Calculated properties

Within HSE06 on r2SCAN geometries, an O atom (bonded to 2 In and 1 Zn; 3.80 Å from the defect) at an O vacancy holding two H (charge +2; as one H on metal and a hydroxyl; the missing O was bonded to 2 In and 2 Zn; nearest metals In at 1.9 Å, In at 2.1 Å, Zn at 2.4 Å, Zn at 3.1 Å and Ga at 3.6 Å) in a-InGaZnO4 (low density, 5.53 g/cc) (remark: such values missed their lab check; a learned potential made the glass; the sign means little, as η is near 1) is found to have a nuclear quadrupole coupling constant C_Q of ¹⁷O of 3.60 MHz. Within r2SCAN-D4//PBE0-D3(BJ), the gas-phase reaction W(NtBu)2Me2 → W(NtBu)2Me + Me is found to have a reaction enthalpy for bond cleavage at 298 K of 314.3 kJ mol⁻¹. Within LAK on r2SCAN geometries, an O atom (bonded to 2 In, 1 Ga and 1 Zn; 3.13 Å from the defect) at an O vacancy (charge +2; the missing O was bonded to 1 In and 2 Ga; nearest metals In at 1.8 Å, Ga at 2.1 Å, Ga at 2.9 Å, Zn at 3.2 Å and Ga at 3.3 Å) in amorphous In-Ga-Zn oxide (In:Ga:Zn = 1:2:1) (remark: such values missed their lab check; a learned potential made the glass) is found to have a nuclear quadrupole coupling constant C_Q of ¹⁷O of 2.09 MHz. Within BEEF-vdW on rescaled rev-vdW-DF2 geometries, O absorbed interstitially just under the (111) surface of Rh (O coverage of 1.8 atoms/nm², most favorable site 2.15 to 4.3 Å beneath the surface) (remark: the same calculation in rev-vdW-DF2 missed its lab check on pure metals) is found to have an absorption energy E_abs (O from gaseous H2O minus H2, negative values exothermic) of 3.53 eV and a ΔE vs. O(ads) of 3.17 eV. an M-phase (P21/c) ZrO2 (101) film with 7 layers of metal ions and vacuum on both sides (pristine surface) was studied in r2SCAN+rVV10 (remark: not checked against measurements), where its effective coordination number in cation layer 1 from the surface, averaged over both faces equals 4.8, its effective coordination number in cation layer 2 from the surface, averaged over both faces equals 5.9, its effective coordination number in cation layer 3 from the surface, averaged over both faces equals 6.7 and its effective coordination number in cation layer 4 from the surface, averaged over both faces equals 6.5. The reaction O-H* + SiMe3(NMe2) → O-SiMe3* + HNMe2 (first ligand exchange) on hydroxylated hexagonal La2O3(0001), with 10.0 OH per nm² (1.20 nm² cell) was studied in HSE06-D3(BJ)//r2SCAN+rVV10 (remark: r2SCAN+rVV10 missed its lab check on barriers; a higher saddle may lie on the way), where its activation energy with respect to the adsorbed reactant equals 1.02 eV, its TS energy vs. separated reactants equals 0.05 eV, its reverse activation energy from the adsorbed products equals 2.09 eV and its overall energy barrier including desorption (largest rise from any state to a later one) equals 1.02 eV. the dissociation of adsorbed CH3CNHCH3 into adsorbed CH3CNHCH2 and H on Ir(111) was studied in rev-vdW-DF2 (remark: this method missed its lab check), where its E_a from the adsorbed reactant equals 0.95 eV. Within PBEsol + Boltzmann transport with a constant mean free path, NaAlSi (sodium aluminum silicide) in P4/nmm (structure optimized with r2SCAN) (remark: not checked against measurements) is found to have a Δρ_⊥/ρ_0 (orbital, averaged over three axes, Bλ = 100 T·nm) of 5.6 %, a Δρ_⊥/ρ_0 (orbital, averaged over three axes, Bλ = 1000 T·nm) of 150 %, an orbital Δρ_∥/ρ_0 averaged over three axes at Bℓ = 100 T·nm of 1.6 % and an orbital Δρ_∥/ρ_0 averaged over three axes at Bℓ = 1000 T·nm of 14 %. CuBe2 in Fd-3m (r2SCAN structure) was studied in r2SCAN + Boltzmann transport with a constant mean free path (remark: not checked against measurements), where its Δρ_⊥/ρ_0 (orbital, averaged over three axes, Bλ = 100 T·nm) equals 1.3 %, its Δρ_⊥/ρ_0 (orbital, averaged over three axes, Bλ = 1000 T·nm) equals 38 %, its orbital Δρ_∥/ρ_0 averaged over three axes at Bℓ = 100 T·nm equals 0.61 % and its orbital Δρ_∥/ρ_0 averaged over three axes at Bℓ = 1000 T·nm equals 9.9 %. A platinum dopant on a magnesium site (Pt_Mg) in MgO (magnesium oxide) in Fm-3m (net charge +2 e) was studied in HSE06, where its direction-independent on-site spring constant k of platinum equals 46.7 eV/Å². The band of the skeletal bend at Mo bonded to Cl, two O and Si (mixed with the Mo-Cl stretch of Cl bonded to Mo; one mode per cell) at the reacting site after the step Si-H* + MoO2Cl2 → Si-MoO2Cl* + HCl on 4H-SiC(0001) with 1 ML of H atop the surface Si atoms (slab model with a cell area of 1.0 nm²) was studied in rev-vdW-DF2 (remark: not checked against measurements; the product may have lower forms), where its IR intensity per cell with the field normal to the surface equals 3.2 km/mol. Within transition-state theory on optB88-vdW//r2SCAN+rVV10, bis(tert-butylimido)bis(dimethylamido)molybdenum adsorbed on a full inhibitor layer of butylphosphonic acid (bound by BuPO3H2 → PC4H10O3* + ½ H2; 5.4 per nm²) on clean W(110) surface (in-plane cell area 1.48 nm², pressure of the gas 10 Pa) (remark: not checked against measurements; the reference layer relaxed to a lower form; with estimated vibrations) is found to have a log10 θ_eq of the intact molecule at 250 °C, neglecting reactions of -7.2. TaCl(OH)⁺ formation from gas-phase TaCl2(OH) (e⁻ + TaCl2(OH) → TaCl(OH)⁺ + Cl + 2e⁻) was studied in ωB97M-V//ωB97X-D3(BJ) (remark: not checked against measurements; a ground state's spin is unsure; spin-contaminated), where its 0 K thermochemical threshold energy equals 12.26 eV. the gas-phase reaction MoCl5 + Si(NH2)4 → Mo(NH2)Cl4 + SiCl(NH2)3 (second reactant: a molecular model of an amino group; surface modeled: silicon nitride) was studied in PBE0-D3(BJ)//ωB97X-D3(BJ) (remark: not checked against measurements), where its molar reaction enthalpy Δ_rH at T = 298 K equals -65.0 kJ mol⁻¹. The recoil ejection of Br from the surface of HBr/Si(100) at a coverage of 3.4 HBr per nm² (starting from the clean p(2×2) buckled-dimer surface) (1.18 nm² slab at 0 K, outermost Br launched along the outward normal, 1 bond to substrate Si) was studied in r2SCAN molecular dynamics (remark: this method missed its lab check on differences between elements' cohesive energies; from the kinematics of one elastic head-on hit from behind, so not a sputtering threshold), where its E_min for He ions to deliver the threshold recoil equals 26.9 eV, its E_min for Ne ions to deliver the threshold recoil equals 7.58 eV, its E_min for Ar ions to deliver the threshold recoil equals 5.49 eV, its E_min for Kr ions to deliver the threshold recoil equals 4.89 eV, its E_min for Xe ions to deliver the threshold recoil equals 5.19 eV and its knock-on threshold (incident electron energy) equals 154 keV. the Σ49 (9-14)[11-2] symmetric tilt grain boundary in fcc Cu was studied in RPBE (remark: not checked against measurements), where its ideal work of separation equals 1.96 J/m^2.